DFT results

According to r²SCAN, MnCu6Au12 in R-3 has a density of states at the Fermi level of 0.26 per eV per atom.

At the r²SCAN level, TaNbGaC in P-3m1 shows a density of states at the Fermi level of 0.39 per eV per atom.

According to r²SCAN, Sc2HfRu3Si3 in Amm2 has a density of states at the Fermi level of 0.26 per eV per atom.

According to r²SCAN, Mo3P2 in Pnma has a density of states at the Fermi level of 0.56 per eV per atom.

At the r²SCAN level, Sc4BBr2Cl3 in C2/m shows a density of states at the Fermi level of 0.40 per eV per atom.

At the r²SCAN level, Y7Ga2Te2 in Imm2 shows a density of states at the Fermi level of 0.47 per eV per atom.

At the r²SCAN level, YScCo2Ga in Imm2 shows a density of states at the Fermi level of 0.71 per eV per atom.

According to r²SCAN, Zr3Pd4 in R-3 has a density of states at the Fermi level of 0.55 per eV per atom.

According to r²SCAN, Cu2GaSeS2 in Cc has a density of states at the Fermi level of 0.49 per eV per atom.

According to r²SCAN, Pd8InGa2 in C2/m has a density of states at the Fermi level of 0.36 per eV per atom.

According to r²SCAN, Pd6Au5Sb in Immm has a density of states at the Fermi level of 0.27 per eV per atom.

According to r²SCAN, TaNi14Sn in P4/mmm has a density of states at the Fermi level of 1.07 per eV per atom.

According to r²SCAN, Sc3IrAl3Ge2 in P-62m has a density of states at the Fermi level of 0.27 per eV per atom.

At the r²SCAN level, Ca2Rh4Sn3Sb in P-4m2 shows a density of states at the Fermi level of 0.46 per eV per atom.

At the r²SCAN level, YTaCo in P4/nmm shows a density of states at the Fermi level of 0.82 per eV per atom.

At the r²SCAN level, Na3Sr7Pt2 in Cmmm shows a density of states at the Fermi level of 0.47 per eV per atom.

According to r²SCAN, Ni5ZnB2 in Immm has a density of states at the Fermi level of 0.35 per eV per atom.

At the r²SCAN level, Sr2BiSnO6 in P21/c shows a density of states at the Fermi level of 0.19 per eV per atom.

At the r²SCAN level, Pt3Ag5 in C2/m shows a density of states at the Fermi level of 0.56 per eV per atom.

According to r²SCAN, Sc2Ni3Ge4 in Cmce has a density of states at the Fermi level of 0.52 per eV per atom.

At the r²SCAN level, WMnRuGa in F-43m shows a density of states at the Fermi level of 0.13 per eV per atom.

At the r²SCAN level, Y2Pd3Au2 in C2/m shows a density of states at the Fermi level of 0.34 per eV per atom.

At the r2SCAN+rVV10 level, La3HfAs4 in Cmmm shows a density of states at the Fermi level of 0.25 per eV per atom.

At the r²SCAN level, Ba2NiCuP2 in P-6m2 shows a density of states at the Fermi level of 0.33 per eV per atom.